First-principles data

At the r2SCAN level, As2 Cs1 H2 O8 Sc1 in P$\bar{1}$ shows an elastic constant (C24) of -14.8 GPa, an elastic constant (C25) of 1.2 GPa, an elastic constant (C26) of 5.8 GPa, an elastic constant (C34) of -6.4 GPa, an elastic constant (C35) of 4.7 GPa and an elastic constant (C36) of -1.3 GPa.
At the r²SCAN with spin–orbit coupling level, ordered Cs$_{2}$Te$_{0.5}$S$_{0.5}$ in P4/mmm shows a valence spin splitting of 0.00 meV, a valence spin splitting coefficient α of 0.00 eV Å, a conduction spin splitting of 0.00 meV and a conduction spin splitting coefficient α of 0.00 eV Å.
According to r²SCAN+U, Bi2Fe4O9 in Pbam has an electron mass (along b) of 34 m_e.
According to r2SCAN, Ba1 Ge2 Rh1 in Cmcm has a states at the Fermi level of 0.51 per eV per atom.
According to r2SCAN, CaLa2PdPt2Sn3 in Amm2 has a states at the Fermi level per eV per atom of its element (Sn 5p) of 0.31.
At the r2SCAN level, B3 C4 Lu4 in P$\bar{1}$ shows a wavelength (dip in reflectance) of 480 nm and a reflectance (dip in reflectance) of 29 %.
According to r2SCAN, TaW2 in Fmmm has a formation energy of -0.1 eV per atom.
At the r2SCAN level, SrCaZr8(PO4)12 in P-1 shows a distance to the next valence band of 0.00 eV.
At the HSE06 level, ordered LiHf$_{0.5}$Ti$_{0.5}$RhGe in P$\bar{4}$m2 shows a calculated band gap of 1.9 eV.
According to r2SCAN, NaLaCu2F8 in I422 has a distance to the next valence band of its spin of 0.00 eV.
At the r2SCAN level, Ba2 Ir1 Pd1 Zn6 in Fm$\bar{3}$m shows a permittivity at 633 nm (ε1) of 8.4 and a permittivity at 633 nm (ε2) of 9.9.
At the r2SCAN level, UCuSn in P63/mmc shows an electrons per atom (filled shells, U 6d) of 2.6, a band centre from the Fermi level (filled shells, U 6d) of -2.66 eV, an electrons per atom (filled shells, U 5f) of 3.0, a band centre from the Fermi level (filled shells, U 5f) of -0.64 eV, an electrons per atom (filled shells, Cu 3d) of 9.7 and a band centre from the Fermi level (filled shells, Cu 3d) of -3.26 eV.